First-principles data

| crystal | space group | case | functional | remark | theoretical bandgap [eV] | experiment |
|---|---|---|---|---|---|---|
| BiAuOSe | P4/nmm, tetragonal | - | HSE06+D3(BJ) | - | 0.63 | - |
| Zr6PtBiSb | P-6 | - | HSE06 | - | 0.00 | - |
| TiZrC<sub>2</sub> | P-3m1, trigonal | - | r2SCAN+D3(BJ) | - | 0.00 | - |
| Ge<sub>2</sub>Si<sub>3</sub> | Imma, orthorhombic | - | LDA | - | 0.31 | - |
| W2Rh | Fd-3m | - | LDA | - | 0.00 | - |
| alpha-SnS | - | +3% biaxial strain parallel to (100) | GW (G0W0 from HSE06) | doubtful: the result may owe much to the strain of another method's geometry | 1.82 | unstrained SnS (Pnma): band gap = 1.1 eV |
| Al<sub>4</sub>InP<sub>5</sub> | R3m, rhombohedral | -0.5% biaxial strain parallel to (0001) | HSE06 | - | 1.74 | - |
| Co<sub>2</sub>Ge<sub>2</sub>STe<sub>3</sub> | R3m, rhombohedral | - | HSE06 | - | 0.00 | - |
| Mn2FePd | Pmm2 | at 4 GPa | HSE06 | - | 0.00 | - |
| Ni<sub>5</sub>Hf | Cmmm, orthorhombic | same cell size and shape as HfPd<sub>5</sub> | HSE12s | - | 0.00 | - |
| Zn<sub>2</sub>SeTe | R3m, rhombohedral | +3% biaxial strain in (0001), no Poisson relaxation | PBEsol+D3 | - | 0.42 | unstrained ZnSe0.5Te0.5 (alloy, F-43m): band gap = 2.12 eV |
| MoTiN | P4/nmm, tetragonal | - | HSEsol | - | 0.00 | - |
| Y<sub>2</sub>O<sub>2</sub>Te | I4/mmm, tetragonal | +0.8% uniaxial strain parallel to [100] | SCAN0 | - | 2.52 | - |
| TaInO<sub>4</sub> | I4<sub>1</sub>/a, tetragonal | same cell size and shape as BiTaO<sub>4</sub> | HISS | - | 4.70 | - |
| Pd<sub>3</sub>Ca<sub>2</sub>Si | R-3m, rhombohedral | +1% biaxial strain parallel to (11-20) | optPBE-vdW | - | 0.00 | - |
| Zn<sub>4</sub>CdMgSe<sub>2</sub>Te<sub>4</sub> | C222, orthorhombic | applied [100]–[010] shear of +2.4% | HSE06 | - | 2.04 | - |
| BaO | P6<sub>3</sub>mc, hexagonal | same cell size and shape as PbO | LDA | - | 2.18 | unstrained BaO (Fm-3m): band gap = 4.2 eV (single crystal) |
| Ni<sub>8</sub>CrV | P4/m, tetragonal | - | WC | - | 0.00 | - |
| CoAl2 | Fm-3m | - | GGA-PBEsol | - | 0.00 | - |
| ZrCuSiAs-type ZnLaAsO | P4/nmm, tetragonal | - | HSE06 | - | 1.35 | optical gap = 1.5 eV (direct allowed; weak absorption tail below 3 eV, assigned with bulk data and calculations, optical absorption) |
| AuRb<sub>2</sub>Br | R-3m, rhombohedral | - | GGA-PBEsol | - | 2.77 | - |
| Mg5Hg2S6Se | Imm2 | - | GW (G0W0 from r2SCAN) | - | 1.87 | - |
| WLu<sub>6</sub>O<sub>12</sub> | R-3, rhombohedral | - | HSE06 | - | 4.34 | - |
| NiZnLa<sub>2</sub>O<sub>6</sub> | R-3, rhombohedral | same cell size and shape as La<sub>2</sub>ZnPtO<sub>6</sub> | DD-r2SCANH | - | 2.20 | - |